Calculated properties

| crystal | case | method | remark | energy change on moving the atom from the ninth to the third layer, beneath a dimer row [eV] | E(layer 4, under a dimer row) − E(layer 9) [eV] |
|---|---|---|---|---|---|
| clean germanium (001) surface with a 2×1 reconstruction | neutral Pb atom on Ge's site, 1.28 nm² cell | HSE06-D3(BJ)//r2SCAN+rVV10 | r2SCAN+rVV10 missed its lab check; includes a rearrangement of the surface | -0.13 | 0.09 |